Calculated properties

La5Sn3O [P63/mcm, no. 193], C_{O} defect, 1 in 4 by DFT (PBEsol) → density of states within about 0.4 eV of the Fermi energy 0.753 states/eV per atom
LaSc2Ga2 [I4/mmm, no. 139], Ta_{Sc} defect, 1 in 10 by DFT (r2SCAN) → lattice parameter a 4.407 Å, lattice parameter c 12.28 Å, average distance from the impurity site to the 8 nearest atoms 2.902 Å, change in cell volume per atom -1.517 %
Heusler Co2MnGa, Mo_{Mn} defect, 1 in 8 by PET-OMat-S (machine-learned potential) → substitutional energy 0.25 eV
GaAl5P5As [P3m1, no. 156], Vac_{P}^{0} defect (site 5 of 5), 48-atom cell by hybrid DFT (HSE06) → calculated energy gap between occupied and unoccupied states 0.000 eV
RbTlBr3 [R-3, no. 148], Sn_{Tl} defect (site 1 of 2), 1 in 6 by r²SCAN+D3(BJ)-ATM → substitutional energy -0.45 eV
Sc2TiMnSi2 (001) [P-4m2, no. 115], 14.1 Å film by DFT (PBEsol) → mean nearest-neighbour (NN) spacing 2.595 Å, slab thickness d between the centres of the outermost atoms 11.72 Å, smallest interatomic separation 2.528 Å
TaW3S5Se3 [P1, no. 1], As_{Se} defect (site 3 of 3), 1 in 6 by rVV10 → density of states within about 0.4 eV of the Fermi energy 0.445 states/eV per atom
ZrV3Mo2N6 [P3m1, no. 156], Cr_{Mo} defect (site 1 of 2), 25% Cr by DFT (r2SCAN) → lattice parameter a 2.831 Å, lattice parameter c 16.41 Å, average distance from the impurity site to the 6 nearest atoms 2.057 Å, change in cell volume per atom -1.646 %